First-principles data

compound  space group  theory  remark  zone-centre longitudinal optic mode frequency [cm⁻¹]
NdGaO3  Pnma  r2SCAN+D4  the highest of several in any direction  657
rock-salt TiN  Fm-3m  revPBE+D3  the same as its TO mode, since it is a metal in this method  556
delafossite CuGaO2  R-3m, no. 166  revPBE  the highest of several in any direction  689
rutile F2Mn  P42/mnm, no. 136  HSE06+D3  D3 may have made this false; the highest of several in any direction  503
tetragonal O4PY  -  r2SCANh  the highest of several in any direction  1202
O7P2Si  Pa-3, no. 205  HSEsol  the highest of several  1379
HgCr2S4  Fd-3m  PBE+U  the highest of several  357
S3Zr  P21/m, no. 11  r2SCAN+D4  the highest of several in any direction  541